According to RPBE//rev-vdW-DF2, cyclo[CCH(O)CH2CH2CCHCHCH2] adsorbed on Rh(100) (remark: the same calculation in rev-vdW-DF2 missed its lab check) has a formation energy w.r.t. H<sub>2</sub>O(g) + CH<sub>4</sub>(g) + H<sub>2</sub>(g) of 10.05 eV.
According to TASK, C on Si's site near the interface of SiO2 on the polar faces of 4H-SiC (5.2 Å into the amorphous SiO2 from interface 2, the C face, (000-1), of 4H-SiC against SiO2, at a site bonded to 4 O) (remark: one site in one model; the same calculation in HSE06 missed its lab check) has an effective correlation energy U_eff at charge state 0 of 5.39 eV.
At the r2SCAN+rVV10 level, a single Mn atom adsorbed at an A-type, square-microfaceted step of Mg(0001) (remark: this method missed its lab check on metal adatoms; the adatom is metastable, as it's lower once it enters or rearranges the surface) shows an adatom adsorption energy at the lower step edge, referenced to the isolated atom (negative if bound) of -2.326 eV.
At the GGA-PBEsol level, HfO<sub>2</sub> in the non-polar Pbcn orthorhombic phase with Ca at 3.12% of the cation sites and O vacancies at 1.56% (charge-compensating) plus 3.12% (uncompensated) of the O sites (stress-free, one quasi-random Hf31CaO61 cell) (remark: not checked against measurements) shows a calculated band gap (counting any defect levels) of 1.0 eV.
At the HSE level, an interstitial gold atom (Au<sub>i</sub>) in tetragonal perovskite TiPbO<sub>3</sub> (remark: a lower state may be missing; spin-orbit coupling matters here, and is left out; less sure for a partly filled d or f shell; the host's gap is unsure; this method missed its lab check) shows a (+/3+) level relative to the valence band maximum of 1.39 eV and a (+/3+) level's depth below the conduction band minimum of 1.72 eV.
At the RPBE+D4 level, lattice diffusion of H in Cu (remark: the same calculation in r2SCAN missed its lab check) shows a sum of migration energy and any defect formation energy of 0.44 eV.
At the LAK on r2SCAN geometries level, a Ga atom (bonded to 5 O; 3.12 Å from the defect) at an O vacancy with one H 3.5 Å away (charge -1; as H on metal; the missing O was bonded to 2 In and 1 Zn; the metals nearest to the vacant site are In at 1.6 Å, Zn at 1.7 Å, Zn at 1.8 Å, In at 3.6 Å and Zn at 4.0 Å) in amorphous In-Ga-Zn oxide (In:Ga:Zn = 2:1:2) (remark: such values missed their lab check; a learned potential made the glass; metals trap two of the electrons, and in HSE06 such forms are almost never as stable as charge +1) shows a ⁷¹Ga QCC (C_Q) of 25.2 MHz.
According to r²SCAN, an O atom (bonded to 2 In and 2 Zn; 3.72 Å from the defect) at interstitial H (charge +1; as a hydroxyl; nearest metals Ga at 2.4 Å, Ga at 2.5 Å, In at 2.6 Å, Ga at 2.7 Å and In at 3.0 Å) in amorphous InGaZnO_x (In/Ga/Zn molar ratio 1/2/1) (remark: not checked against measurements; a learned potential made the glass; without the cell's charged background, about 0.2 eV higher per unit of positive charge; with the core hole its sign may differ) has an initial-state ΔBE(O 1s) vs. the O mean in the defect-free film of -0.38 eV and an initial-state O 1s core-level binding energy shift relative to the same atom in the defect-free structure of 0.07 eV.